First-principles data

a free-standing (101) film of 6 cation layers cut from polar orthorhombic (Pca21) Hf0.5Zr0.5O2 (polar axis c, Hf and Zr in alternate planes, bare) was studied in LDA on r2SCAN+rVV10 geometries (remark: not checked against measurements; it may have no barrier to the lower form; only metastable), where its E_vac(P+ face) − E_vac(P− face) equals -0.81 eV.
Within LDA on r2SCAN+rVV10 geometries, an unsupported 12-cation-layer (001) slab cleaved from ferroelectric o-ZrO₂ (Pca21) (polar axis c, 1×2 cell, with 1 × (O²⁻ added on the positive face and O²⁻ taken off on the negative face) per 53 Å² cell) (remark: not checked against measurements) is found to have an E_vac(P+ face) − E_vac(P− face) of -0.22 eV.